{"compound": "aqueous cleavage of the Sn-O bond of Sn(CH3)2(OH)-OSn(OH)2CH3 (a cluster model of a tin-oxo resist) by acid hydrolysis with H3O⁺", "system": "hydrolytic pathway, 1 M etchant, 3 added explicit waters", "method": "r2SCAN-D4/SMD//B3LYP-D4", "remark": "this method missed its lab check; no saddle was found, so a constrained structure stands in for it; includes the metal's uptake of water; the metal may hold too few waters; forms with a further bridge, which can be much lower, were left out", "ΔG(separated reactants → TS) at 25 °C for Sn–O rupture [kJ mol⁻¹]": 1.4}